At the SCAN level, the (0001) surface of hexagonal Na3Sb [P63/mmc] (4.8 Å film) shows an electron affinity (EA) of 1.89 eV. Measurements on Na3Sb (P63/mmc) find an electron affinity of 2.1 eV.

At the HSE06@PBE level, the (010) surface of SnSiO4 [Cmmm] (6.5 Å film) shows an electron affinity (EA) of 5.68 eV.

According to PBE0@PBE, the (110) surface of cubic CsO4Cl [F-43m] (11.4 Å film) (remark: doubtful: the cells may differ in a second way, such as a distortion that only some of them made, so their differences needn't come from the stated change) has an electron affinity (EA) of 0.95 eV.

At the WC level, the (11-20) surface of Pb2SSe [R-3m] (4.2 Å film) shows an electron affinity (EA) of 3.03 eV.